Calculated properties

Crystal & Space group & Case & Method & Mg Bader charge q (ground state) [e] & Bader charge difference Δq of Mg (defective minus pristine crystal) [e] \\
\hline
MgO & Fm-3m & Pb on Mg's site, charge +2, atom: Mg with 6 O at 2.04 to 2.17 Å, 3.1 Å from the defect & DFT-r2SCAN & 1.67 & 0.00 \\